Ag2Al (C2/c), (001) surface plane, 6.9 Å film by HSE06 (remark: doubtful: it includes the strain energy of another functional's geometry) -> E_surf 0.8 J/m2
RbLiSnF6 (P312), (11-20) surface, 8.1 Å film by r²SCAN+SOC (remark: doubtful: it includes the strain energy of another functional's geometry) -> E_surf 0.8 J/m2